Computed values

- BN (F-43m), Ti on B's site, charge +1, atom: B with 4 N at 1.53 to 1.57 Å, 2.6 Å from the defect: PBEsol ΔSCF on r2SCAN geometries (remark: such values missed their lab check, which had only other elements) B 1s core-level shift (CLS) referenced to the ideal bulk crystal 0.79 eV
- beta-silicon nitride, defect pair of a B atom occupying a Si lattice site and a Ge atom occupying a Si lattice site (B_Si–Ge_Si), charge -1, atom: B with 4 N at 1.58 to 1.64 Å, part of the defect: PBEsol ΔSCF on r2SCAN geometries (remark: such values missed their lab check, which had only other elements) B 1s core-level binding energy shift relative to substitutional B on the Si site in charge state -1 -0.03 eV
- amorphous SiO2 with 4.1 OH groups/nm², B atom (bonded to 3 Cl, and to O of the surface) of intact adsorbed BCl3, coverage 0.69 per nm²: HSE06 ΔSCF on r2SCAN+rVV10 geometries (remark: not checked against measurements; one small patch, and a learned potential made the glass; the surface is metastable, as it has a lower form) B 1s binding energy shift relative to B bonded to 3 Cl in gas-phase BCl3 -0.94 eV